Simulation summary

Calculations on Pt2B (space group Fddd) with PET-MAD-S 1.6 (machine-learned potential) yield a lowest zone-center optical phonon frequency (negative if imaginary) of 39.17 1/cm. With GGA-PBEsol, we obtain for Pd2 Sc3 Zn1 (space group P4/mmm, #123) a lowest zone-center optical phonon frequency (negative if imaginary) of 87.15 1/cm. Calculations on Mn2Fe3Ni2 (space group C2/m) with MEAM (force field) (remark: not the ground state) yield a lowest zone-center optical phonon frequency (negative if imaginary) of 111.4 1/cm. With GGA-PBEsol, we obtain for LaTaN2O (space group P21/m) a lowest zone-center optical phonon frequency (negative if imaginary) of 51.90 1/cm. Calculations on ScPtCu (space group I4mm) with GGA-PBEsol yield a lowest zone-center optical phonon frequency (negative if imaginary) of 127.0 1/cm. With GGA-PBEsol, we obtain for As1 Ba1 O6 V1 (space group P312, #149) a lowest zone-center optical phonon frequency (negative if imaginary) of -87.00 1/cm. Calculations on Al1 Ba1 Pd1 Si2 (space group I-4m2, #119) with PET-OMAD-S (machine-learned potential) yield a lowest zone-center optical phonon frequency (negative if imaginary) of 53.41 1/cm. Calculations on Zn2SnGeAs4 (space group I-4) with GGA-PBEsol yield a lowest zone-center optical phonon frequency (negative if imaginary) of 62.26 1/cm.